Within OFR2, Al3Zr2Sc (Imma, #74) (remark: doubtful: it includes the strain energy of another functional's geometry) is found to have an E_form of -0.5 eV atom⁻¹.
InAuPd3 (Cmcm, #63) was studied in DFT-LDA (remark: doubtful: it includes the strain energy of another functional's geometry), where its E_form equals -0.3 eV atom⁻¹.
SnCaSr (Pnma, #62) was studied in r2SCAN meta-GGA, where its E_form equals -0.8 eV atom⁻¹.
Within PET-OMat-S (machine-learned potential), Zn3Cd3Te3SSe2 (Cm, #8) is found to have an E_form of -0.5 eV atom⁻¹.
TiAlO3 (Pnma) was studied in SevenNet-0 (machine-learned potential), where its E_form equals -2.9 eV atom⁻¹.
Within MS2, Ir2Nb5Zr (P-4m2, #115) (remark: doubtful: it includes the strain energy of another functional's geometry) is found to have an E_form of -0.4 eV atom⁻¹.
InSc2N3 (Cmcm, #63) was studied in DFT-LDA (remark: doubtful: it includes the strain energy of another functional's geometry), where its E_form equals -1.6 eV atom⁻¹.
A sheet of AgCuS6 (C2/m) (1 layer) was studied in HSE06+D3(BJ) (remark: doubtful: it includes the strain energy of another functional's geometry), where its E_form equals 0.0 eV atom⁻¹.
Within HSE06 hybrid DFT, Al4CuAgNi (Pm, #6) is found to have an E_form of -0.1 eV atom⁻¹.
Within r2SCAN+SOC, TaZr7C4 (P3m1, #156) (remark: doubtful: it includes the strain energy of another functional's geometry) is found to have an E_form of -0.7 eV atom⁻¹.
Within PBEsol+D3, BiAgCs2I4Br2 (I4/mmm, #139) (remark: doubtful: it includes the strain energy of another functional's geometry) is found to have an E_form of -1.2 eV atom⁻¹.
NbTaO5 (P4/nmm, #129) was studied in DFT (PBEsol) (remark: doubtful: two programs disagree under PBEsol), where its E_form equals -2.8 eV atom⁻¹.
Within DFT (PBEsol), Zn2PtCa (R3m, #160) is found to have an E_form of -0.5 eV atom⁻¹.
Within mBEEF, Cu2P (P4/nmm, #129) (remark: doubtful: it includes the strain energy of another functional's geometry) is found to have an E_form of 0.0 eV atom⁻¹.
SrPb3Cu2O6 (C2) was studied in vdW-DF-cx (remark: doubtful: it includes the strain energy of another functional's geometry), where its E_form equals -1.4 eV atom⁻¹.
Within SevenNet-l3i5 (machine-learned potential), Al3PdCo2 (P4/mmm, #123) is found to have an E_form of -0.7 eV atom⁻¹.
Within r2SCAN meta-GGA, TiHf3Sc6N8 (Cm, #8) is found to have an E_form of -1.9 eV atom⁻¹.
AlGeO3 (P-31m, #162) was studied in WC (remark: doubtful: it includes the strain energy of another functional's geometry), where its E_form equals -2.3 eV atom⁻¹.
Within MS1, NiCu3Al (R3m) (remark: doubtful: it includes the strain energy of another functional's geometry) is found to have an E_form of 0.0 eV atom⁻¹.
Within r2SCAN+SOC, Mo3WC4 (Pmn2_1, #31) (remark: doubtful: it includes the strain energy of another functional's geometry) is found to have an E_form of -0.2 eV atom⁻¹.
Within r2SCAN+D3(BJ)+SOC, Ba4SiGe (R-3m, #166) (remark: doubtful: it includes the strain energy of another functional's geometry) is found to have an E_form of -0.5 eV atom⁻¹.
Within vdW-DF-C09, NiRu3La2 (R-3m, #166) (remark: doubtful: it includes the strain energy of another functional's geometry) is found to have an E_form of -0.2 eV atom⁻¹.
Within r2SCAN meta-GGA, C-type La2O3 is found to have an E_form of -3.8 eV atom⁻¹. Experimentally, La2O3 (hexagonal, P-3m1) has a formation enthalpy of -428.6 kcal/mol (298 K).
Within r2SCAN meta-GGA, FeNaP (P4/nmm, #129) (remark: doubtful: it includes the strain energy of another functional's geometry) is found to have an E_form of -0.4 eV atom⁻¹.
Within DFT (PBEsol), Fe5Ni6Cu (Cmmm) is found to have an E_form of 0.0 eV atom⁻¹.
Fr3OI (P6_3/mmc, #194) was studied in r2SCAN meta-GGA, where its E_form equals -1.4 eV atom⁻¹.
Within r2SCAN meta-GGA, Al4NP3 (Cm, #8) is found to have an E_form of -0.8 eV atom⁻¹.
Within DFT (PBEsol), Cr3Zn2O8 (C2/m, #12) is found to have an E_form of -1.8 eV atom⁻¹.
Within MACE-MPA-0 (machine-learned potential), InAu2Mg3Ge3 (Cm, #8) is found to have an E_form of -0.2 eV atom⁻¹.
Within DFT (PBEsol), Ir3Sc2Y (P4/mmm, #123) is found to have an E_form of -0.9 eV atom⁻¹.
Ga2CuHf2 (P4/mbm, #127) was studied in HSE06 hybrid DFT (remark: doubtful: it includes the strain energy of another functional's geometry), where its E_form equals -0.4 eV atom⁻¹.
PdTaF6 (C2/m) was studied in vdW-DF3-opt2 (remark: doubtful: it includes the strain energy of another functional's geometry), where its E_form equals -2.5 eV atom⁻¹.